Computed values

Crystal  Symmetry  Functional  Elastic stiffness coefficient c$_{44}$ [GPa]  Voigt-Reuss-Hill Poisson ratio ν$_{VRH}$  Longitudinal sound velocity v$_l$ (polycrystalline) [km/s]  Transverse wave speed c$_T$ in a polycrystalline solid [km/s]  Debye temperature (elastic) [K]
PtV$_8$  I4/mmm, tetragonal  PET-OMat-S (machine-learned potential)  51.20  0.366  5.698  2.622  368.4
PtCs$_2$F$_4$Cl$_2$  I4/mmm, tetragonal  PET-MAD-S 1.6+D3(BJ) (machine-learned potential)  6.57  0.269  2.542  1.429  168.6